First-principles data

An O atom (bonded to 1 In and 3 Zn; to 2 In and 2 Zn without the defect; 2.92 Å from the defect) at an O vacancy holding one H (charge -1; as H on metal; the missing O was bonded to 1 In, 1 Ga and 1 Zn; nearest metals Zn at 1.5 Å, Ga at 2.0 Å, In at 2.8 Å, In at 3.2 Å and Ga at 3.3 Å) in a-InGaZnO₄ (cooling rate 270 K/ps) was studied in HSE06 on r2SCAN geometries (remark: such values missed their lab check; a learned potential made the glass; it may ionize in a larger cell; metals trap two of the electrons, and in HSE06 such forms are almost never as stable as charge +1), where its quadrupole coupling C_Q of ¹⁷O equals 3.18 MHz. Within LAK on r2SCAN geometries, an O atom (neighbours Ga at 1.88 Å (which has 4 O), Ga at 1.98 Å (4 O), Zn at 2.03 Å (4 O); 2.73 Å from the defect) at interstitial H (charge -1; as H on metal; nearest metals Ga at 1.6 Å, Zn at 2.0 Å, Ga at 2.6 Å, Ga at 2.9 Å and Ga at 3.0 Å) in amorphous In-Ga-Zn oxide (In:Ga:Zn = 1:3:2) (remark: such values missed their lab check; a learned potential made the glass; usually not the lowest form at this charge) is found to have a quadrupole coupling C_Q of ¹⁷O of 4.87 MHz and a field-gradient asymmetry η of 0.81.